Computed values

chalcopyrite zinc germanium arsenide was studied in perturbation theory (r2SCAN), where its high-frequency dielectric constant used as input to AMSET equals 13.5.

SrO2 (I4/mmm) was studied in r2SCAN, where its density equals 4.76 g/cm³, its formation energy with respect to competing phases equals 9 meV atom⁻¹ and its cohesive energy of the solid equals 4.58 eV per atom. In the lab, SrO2 (I4/mmm) shows a density of 4.71 g/cm³ (tetragonal, X-ray density).

Within r2SCAN+rVV10, defect chalcopyrite zinc gallium telluride (#82) (elements: Ga and Zn) is found to have a minimum Ga/Zn site-exchange energy of 0.25 eV.

chalcopyrite-type BeSiP2 was studied in r2SCANh, where its magnetic moment per atom equals 0.00 μ_B/atom.